With HSE, we obtain for a Ge dangling bond (backed by two Si and one Ge) with added F near the interface of SiO2 on relaxed Si0.25Ge0.75(001) (0.9 Å into the Si0.25Ge0.75 from interface 1) (remark: one site in one model) a net spin moment, q = 0 of 0.00 μB, a closest-neighbor bond length of the F atom, to Ge, charge state 0 of 1.77 Å and a q_IAO(F), charge state 0 of -0.54 e.
Calculations on AlB2-type ZrB2 (P6/mmm) (r2SCAN structure) with HSE06 + Boltzmann transport with a constant mean free path (remark: the same calculation in r2SCAN missed its lab check) yield an ordinary Hall coefficient R0 at 295 K in a weak field parallel to a (negative for electron-like carriers) of -18.1 ×10⁻¹⁰ m³/C, a low-field ordinary Hall coeff. (295 K, B ∥ c, n-type negative) of -11.6 ×10⁻¹⁰ m³/C and a 295 K ordinary Hall coeff. (low field, avg. over directions, − for electrons, + for holes) of -16.0 ×10⁻¹⁰ m³/C.